DFT results

When ordered FeTe₀.₅Se₀.₅S in Pm, #6 (+3% biaxial strain in the (100) plane, other dimensions held) is calculated with HSE06, the calculated band-gap energy is 0.47 eV.

When FeIr3Ni2 in Cmmm is calculated with PBEsol+DMFT, the calculated band-gap energy is 0.00 eV.

We ran evGW0@PBEsol on Cs₂InBiBr₆ in Fm3̄m, #225 (+1% biaxial strain in the (001) plane) and found that its calculated band-gap energy is 1.77 eV.

When Cs₂NiTeO₆ in P3̄m1, #164 is calculated with GW (G0W0@r2SCAN), the calculated band-gap energy is 3.81 eV.